First-principles data

According to ωB97M-V/SMD//B3LYP-D4, the aqueous cleavage of the Si-O bond of Si(OH)2F-OSiH3 (a cluster model of SiO2) by HF with H3O⁺ (3 further explicit waters, etchant at 1 mol/L, its parts already together, associative path) (remark: this method missed its lab check; the change with temperature is unreliable) has an overall free-energy barrier ΔG‡ (80 °C, largest climb from the reactants or any earlier minimum) of 64.0 kJ mol⁻¹ and a log10(k_Eyring/s⁻¹) per bond at 80 °C with 1 mol/L pre-associated etchant of 3.4.